Calculated properties

pair of neutral Ne and Ru atoms in vacuum, lowest electronic state found, relative to the separate atoms by scalar-relativistic ωB97M-V (remark: not checked against measurements) => interatomic potential energy U(r) at r = 0.2 Å 8282.9 eV, interatomic potential energy U(r) at r = 0.25 Å 5122.2 eV, interatomic potential energy U(r) at r = 0.3 Å 3333.7 eV, interatomic potential energy U(r) at r = 0.35 Å 2281.0 eV, interatomic potential energy U(r) at r = 0.4 Å 1629.0 eV, interatomic potential energy U(r) at r = 0.45 Å 1194.8 eV
pair of neutral O and Rh atoms in vacuum, lowest electronic state found, relative to the separate atoms by scalar-relativistic r2SCAN (remark: not checked against measurements) => interatomic potential energy U(r) at r = 0.15 Å 11751.6 eV, interatomic potential energy U(r) at r = 0.2 Å 6862.6 eV, interatomic potential energy U(r) at r = 0.25 Å 4275.5 eV, interatomic potential energy U(r) at r = 0.3 Å 2783.3 eV, interatomic potential energy U(r) at r = 0.35 Å 1892.7 eV, interatomic potential energy U(r) at r = 0.4 Å 1339.7 eV